We ran DFT (r2SCAN) on rhombohedral WZnPb2O6 (R3, rhombohedral) and found that its ρ is 9.69 g/cm³, its E_hull (compound itself excluded from the hull) is 43 meV/atom and its cohesive energy of the solid is 5.00 eV atom⁻¹.
When hexagonal GaAu2Ba2P (P-6m2, hexagonal) is calculated with DFT (r2SCAN), the ρ is 7.81 g/cm³, the E_hull (compound itself excluded from the hull) is 65 meV/atom, the cohesive energy of the solid is 3.70 eV atom⁻¹ and the total DOS at the Fermi energy is 0.52 per eV per atom.